First-principles data

Crystal; Symmetry; Functional; Result
BaRhGe2; Cmcm, no. 63; r2SCAN; "states at the Fermi level per eV per atom of its element (Ba 5d) 0.42; states at the Fermi level per eV per atom of its element (Rh 4d) 0.51; states at the Fermi level per eV per atom of its element (Ge 4s) 0.039; states at the Fermi level per eV per atom of its element (Ge 4p) 0.45"
YSc2Al3; P4/mmm, no. 123; r2SCAN; "states at the Fermi level per eV per atom of its element (Y 4d) 0.45; states at the Fermi level per eV per atom of its element (Sc 3d) 0.57; states at the Fermi level per eV per atom of its element (Al 3p) 0.11"
Mn2AlC; R3m, no. 160; r2SCAN; "states at the Fermi level per eV per atom of its element (Mn 3d) 0.57; states at the Fermi level per eV per atom of its element (Al 3p) 0.11; states at the Fermi level per eV per atom of its element (C 2p) 0.042"
Sr3Zn3In; C2/m, no. 12; r2SCAN; "states at the Fermi level per eV per atom of its element (Sr 4d) 0.78; states at the Fermi level per eV per atom of its element (Zn 3d) 0.007; states at the Fermi level per eV per atom of its element (In 5s) 0.030; states at the Fermi level per eV per atom of its element (In 5p) 0.67"
La3Cu2Ag2; C2/m, no. 12; r2SCAN; "states at the Fermi level per eV per atom of its element (La 5d) 1.02; states at the Fermi level per eV per atom of its element (La 4f) 0.099; states at the Fermi level per eV per atom of its element (Cu 3d) 0.053; states at the Fermi level per eV per atom of its element (Ag 4d) 0.037"
CrVTe4; C2/m, no. 12; r²SCAN+rVV10; "states at the Fermi level per eV per atom of its element (Cr 3d) 0.26; states at the Fermi level per eV per atom of its element (V 3d) 0.78; states at the Fermi level per eV per atom of its element (Te 5s) 0.010; states at the Fermi level per eV per atom of its element (Te 5p) 0.34"
Mg3Mn2Al18; Fd-3m, no. 227; r2SCAN; "states at the Fermi level per eV per atom of its element (Mn 3d) 0.80; states at the Fermi level per eV per atom of its element (Al 3p) 0.21"
Mg4ZnGa5; P4/mmm; r2SCAN; "states at the Fermi level per eV per atom of its element (Zn 3d) 0.013; states at the Fermi level per eV per atom of its element (Ga 4s) 0.10; states at the Fermi level per eV per atom of its element (Ga 4p) 0.40"